Formula  Symmetry  Case  Theory  Result
NaCu₄S₄  P-3m1  -  r²SCAN, for the best-conducting or the mean polarisation  E_pl of the lowest plasmon mode (best-conducting or average polarization) 1.52 eV
CaInCl₃  R-3  -  r²SCAN  electronic contribution to the dielectric constant 3.24
Au2Ga2Sb  I4/mmm  wavelength: 633, thickness: 10  PBEsol, for the best-conducting or the mean polarisation  E_pl of the lowest plasmon mode (best-conducting or average polarization) 14.73 eV
TlBH₄  P4₂/nmc  -  r²SCAN  theoretical density 4.68 g/cm^3; decomposition energy ΔE_d (compound minus competing phases) 5 meV per atom; cohesive energy E_c 3.02 eV/atom
Na₃InP₂  P2₁/c  -  r²SCAN  G 22 GPa; modulus of elasticity in tension 55 GPa
SrMgPd  P4/nmm  -  r²SCAN, for the best-conducting or the mean polarisation  E_pl of the lowest plasmon mode (best-conducting or average polarization) 6.65 eV
MoTcCoP₄  Cm  -  r²SCAN  calculated VBM–CBM gap 0.00 eV
MoI₂F₆  Fmmm  -  optB86b-vdW  formation enthalpy -2.01 eV/atom
BaAgO₂  Ama2  -  r²SCAN  total magnetic moment per atom 0.00 Bohr magnetons per atom
Li₂PdPtH₂  P4/mmm  -  r²SCAN  ħω_p (r²SCAN) 7.52 eV; ρ(300 K) for 8 nm × 8 nm wire from r2SCAN 7.1 micro-ohm cm; ρ_ph(77 K) from Ziman's formula with r2SCAN 0.40 micro-ohm cm; phonon-limited (1/ρ)(dρ/dT) at T = 300 K from r2SCAN 0.515 % per K; r2SCAN Drude scattering time τ at 300 K 26.0 fs; resistivity anisotropy ρ_max/ρ_min 1.84
NaLuW₂O₈  I-4  -  r²SCAN  maximum phonon frequency ω_max at the Gamma point (no NAC) 922 1/cm; Raman shift of the strongest line from 120 to 400 cm⁻¹ 336 1/cm; absolute Raman efficiency of the dominant line in the 120–400 cm⁻¹ window 156.4 10⁻⁹ per cm and steradian; combined scattering efficiency of all Raman peaks from 120 to 400 cm⁻¹ (longitudinal optical phonons omitted) 406.5 10⁻⁹ per cm and steradian; integrated intensity of the strongest Raman peak between 120 and 400 cm⁻¹ relative to the whole spectrum 13 %
PbZr(AsO4)2  I-4  -  r²SCAN  volume 11.9 Å³/atom